Calculations on trigonal Be₃Zn₃S₅Se (space group P3m1) (-2% (0001) biaxial strain) with MGGAC yield a computed smallest direct gap of 3.245 eV.
Calculations on monoclinic rubidium magnesium gold selenide RbMgAuSe₂ (space group P2/c) with DD-RSH-CAM yield a computed smallest direct gap of 3.878 eV.
With DFT-PBEsol, we obtain for Sc2SbAsO6 (space group R3m) (-1.6% biaxial strain in the (10-10) plane) a computed smallest direct gap of 3.858 eV.
Calculations on hexagonal sodium hexafluorohafnate (space group P6̄2m) with HSE03 yield a computed smallest direct gap of 9.605 eV.
Calculations on cubic titanium rhodium arsenide TiRhAs (space group F4̄3m) with mBEEF yield a computed smallest direct gap of 1.785 eV.
With DFT (LDA), we obtain for monoclinic Ba₂Cu₂STeSe (space group Cm) (+1% (001) biaxial strain) a computed smallest direct gap of 0.869 eV.
Calculations on tetragonal strontium cadmium bismuth fluoride SrCdBiF (space group P4/nmm) ([110] axis strained uniaxially by +2%) with DSH yield a computed smallest direct gap of 1.051 eV.
Calculations on monoclinic yttrium scandium copper telluride YScCu₂Te₄ (space group P2/m) with RS-DDH+SOC yield a computed smallest direct gap of 0.826 eV.
With DFT-PBEsol, we obtain for beta-beryllium oxide a computed smallest direct gap of 7.139 eV. In the lab, BeO (P63mc) shows a band gap of 10.59 eV (ground-state structure, not zinc-blende; at Γ).
With evGW@r2SCAN, we obtain for KNaTl2I4 (space group P2/m) (+3% uniaxial strain along [100]) a computed smallest direct gap of 4.821 eV.
With hybrid DFT (HSE06), we obtain for orthorhombic In₃AlAsSb₃ (space group Amm2) a computed smallest direct gap of 0.358 eV and a hole effective mass mh* harmonically averaged over directions of 0.075 m_0.
With DD-RSH-CAM, we obtain for trigonal ZrGeC₂ (space group P3m1) a computed smallest direct gap of 1.830 eV.
With r2SCAN+rVV10, we obtain for Ti4S5Se3 (space group Pm) (on the lattice of Zr4S5Se3) (remark: doubtful: a control may not isolate what it is meant to, or may not be quite as described) a computed smallest direct gap of 0.583 eV.
With evGW@r2SCAN, we obtain for orthorhombic Ga₂BAs₂Sb (space group Imm2) a computed smallest direct gap of 2.004 eV.
With r2SCAN0, we obtain for trigonal Hg₄STe₃ (space group P3m1) (remark: doubtful: the k-mesh, or the interpolation on it, may be too coarse) a computed smallest direct gap of 0.396 eV.
Calculations on trigonal KMgPCl₆ (space group P312) with PBEsol0 yield a computed smallest direct gap of 4.794 eV.